First-principles data

formula; space group; theory; remark; result
CrWTiHf2N5; Imm2; r2SCAN; doubtful; average distance between W and its 6 nearest neighbours 2.197 Å
MoW3S4Se4; Pm, #6; HSE06+D3; -; "average distance between W and its 6 nearest neighbours 2.451 Å; average distance between Mo and its 6 nearest neighbours 2.448 Å"
V3WC4; Fmm2, #42; r2SCAN; -; average distance between W and its 6 nearest neighbours 2.140 Å
WAs4; C2/c, #15; r2SCAN; -; average distance between W and its 6 nearest neighbours 2.539 Å
NbW2Se6; Cm, #8; r²SCAN+D3(BJ); -; average distance between W and its 6 nearest neighbours 2.535 Å
VW3O8; Immm, #71; r2SCAN; -; average distance between W and its 6 nearest neighbours 2.007 Å
Bi4MoWO12; Cm; r2SCAN; -; "average distance between W and its 6 nearest neighbours 1.935 Å; average distance between Mo and its 6 nearest neighbours 1.938 Å"
Nb2MoWS6Se2; P1, #1; r²SCAN+D3(BJ); -; average distance between W and its 6 nearest neighbours 2.453 Å
WSi3O8; Immm, #71; r2SCAN; -; average distance between W and its 6 nearest neighbours 1.973 Å
Mg4Mo3WN8; Imm2, #44; r2SCAN; -; average distance between W and its 6 nearest neighbours 2.118 Å
TiWMo2Se4Te4; Cm, #8; r²SCAN+D3(BJ); -; "average distance between W and its 6 nearest neighbours 2.633 Å; average distance between Ti and its 6 nearest neighbours 2.654 Å"